DFT results

An ordered monolayer of the carboxylic acid C9H18O2 (R-COOH → RCOO* + ½ H2, R = octyl) on unmodified nickel (111) was studied in r2SCAN+rVV10 on rev-vdW-DF2 geometries (remark: not checked against measurements; a small difference, which magnifies errors), where its reaction energy per added molecule (on going from 3.85 to 4.81 per nm², negative if favourable) equals -1.7 eV and its reaction energy per added molecule (on going from 4.81 to 5.50 per nm², negative if favourable) equals -1.7 eV.
An ordered monolayer of the sulfonic acid C8H18O3S (R-SO3H → RSO3* + H*, R = octyl, H* on a surface anion) on clean rutile TiO₂ (110) surface was studied in BEEF-vdW on rev-vdW-DF2 geometries (remark: not checked against measurements; sensitive to the slab's thickness; a small difference, which magnifies errors; at one density or more, not every molecule is bonded to the surface; at one density or more, protons moved, so the layer isn't quite the equation's product), where its reaction energy per added molecule (on going from 3.49 to 5.23 per nm², negative if favourable) equals -0.9 eV.
Within rev-vdW-DF2, an ordered monolayer of the thiol C6HF5S (R-SH → RS* + H*, R = pentafluorophenyl, H* on a surface anion) on bare rutile SnO2(110) (remark: not checked against measurements; sensitive to the slab's thickness; a small difference, which magnifies errors) is found to have a reaction energy per added molecule (on going from 1.86 to 2.33 per nm², negative if favourable) of -1.6 eV and a reaction energy per added molecule (on going from 2.33 to 3.11 per nm², negative if favourable) of -1.4 eV.
An ordered monolayer of the thiol C6H6S (R-SH → RS* + ½ H2, R = phenyl) on unmodified niobium (110) was studied in BEEF-vdW on rev-vdW-DF2 geometries (remark: not checked against measurements; a small difference, which magnifies errors; at one density or more, a ring has leant over, and binds through its carbons), where its reaction energy per added molecule (on going from 3.72 to 4.34 per nm², negative if favourable) equals -3.3 eV.
An ordered monolayer of the thiol C6H6S (R-SH → RS* + ½ H2, R = phenyl) on unmodified tantalum (110) was studied in rev-vdW-DF2 (remark: not checked against measurements; a small difference, which magnifies errors; at one density or more, a ring has leant over, and binds through its carbons; at one density or more, a packing with broken molecules is lower, so the layer may not last), where its reaction energy per added molecule (on going from 3.72 to 4.35 per nm², negative if favourable) equals -0.8 eV.
Within rev-vdW-DF2, an ordered monolayer of the amine C8H19N (R-NH2 → RNH2*, R = octyl) on clean rutile GeO₂ (110) surface (remark: not checked against measurements; sensitive to the slab's thickness; a small difference, which magnifies errors) is found to have a reaction energy per added molecule (on going from 2.80 to 3.74 per nm², negative if favourable) of -1.3 eV.
Within optB88-vdW on rev-vdW-DF2 geometries, an ordered monolayer of the carboxylic acid C8H8O2 (R-COOH → RCOO* + ½ H2, R = benzyl) on bare Mo(110) (remark: not checked against measurements; a small difference, which magnifies errors; at one density or more, a carboxylate has bent over, and binds through its carbon too) is found to have a reaction energy per added molecule (on going from 3.58 to 4.09 per nm², negative if favourable) of -2.9 eV and a reaction energy per added molecule (on going from 4.09 to 4.77 per nm², negative if favourable) of -2.8 eV.
Within r2SCAN+rVV10 on rev-vdW-DF2 geometries, an ordered monolayer of C6H6O (R-OH → RO* + ½ H2, R = phenyl) on unmodified ruthenium (0001) (remark: not checked against measurements; a small difference, which magnifies errors; at one density or more, a ring has leant over, and binds through its carbons) is found to have a reaction energy per added molecule (on going from 3.17 to 3.97 per nm², negative if favourable) of -3.5 eV and a reaction energy per added molecule (on going from 3.97 to 4.54 per nm², negative if favourable) of 3.6 eV.
An ordered monolayer of the sulfonic acid C12H26O3S (R-SO3H → RSO3* + ½ H2, R = dodecyl) on unmodified platinum (111) was studied in BEEF-vdW on rev-vdW-DF2 geometries (remark: not checked against measurements; a small difference, which magnifies errors; at one density or more, includes a rearrangement of the surface), where its reaction energy per added molecule (on going from 3.75 to 4.28 per nm², negative if favourable) equals 0.3 eV and its reaction energy per added molecule (on going from 4.28 to 5.00 per nm², negative if favourable) equals 0.4 eV.
An ordered monolayer of the carboxylic acid C11H5F17O2 (R-COOH → RCOO* + ½ H2, R = 1H,1H,2H,2H-perfluorodecyl) on bare Pd(111) was studied in rev-vdW-DF2 (remark: not checked against measurements; r2SCAN+rVV10's magnetism here may be an artefact; a small difference, which magnifies errors; at one density or more, without spin, though the layer may be magnetic), where its reaction energy per added molecule (on going from 2.54 to 3.05 per nm², negative if favourable) equals -1.1 eV.
Within optB88-vdW on rev-vdW-DF2 geometries, an ordered monolayer of the phosphonic acid C7H9O3P (R-PO(OH)2 → RPO3H* + ½ H2, R = benzyl) on bare Rh(111) (remark: not checked against measurements; a small difference, which magnifies errors) is found to have a reaction energy per added molecule (on going from 3.22 to 4.02 per nm², negative if favourable) of -1.9 eV and a reaction energy per added molecule (on going from 4.02 to 4.60 per nm², negative if favourable) of -1.1 eV.
An ordered monolayer of the carboxylic acid C12H22O2 (R-COOH → RCOO* + H*, R = undec-10-enyl, H* on a surface anion) on bare monoclinic HfO2(001) was studied in BEEF-vdW on rev-vdW-DF2 geometries (remark: not checked against measurements; the surface may rebuild to a lower form; a small difference, which magnifies errors; at one density or more, includes a rearrangement of the surface), where its reaction energy per added molecule (on going from 2.53 to 3.79 per nm², negative if favourable) equals -1.9 eV.